| Crystal | Symmetry | Case | Functional | Result |
|---|---|---|---|---|
| ZrMoS5 | I4mm | - | DFT (PBE) | DOS near EF (about ±0.2 eV) 0.530 states/eV per atom |
| ZnCd3Te4 | #8 | - | DFT (r2SCAN) | smallest first-neighbour distance of cadmium 2.804 Å; d_max from Cd to its first coordination shell 2.856 Å |
| MoWNb2O8 | #12 | (100)-plane biaxial strain: +0.8% | DFT (PBE) | cell volume per atom 11.7 Å^3/atom |
| MnHfIn2Si2 | #164 | - | DFT-LDA | DOS near EF (about ±0.2 eV) 0.724 states/eV per atom; spin polarization near EF -29.13 %; maximum local spin moment 3.155 μB |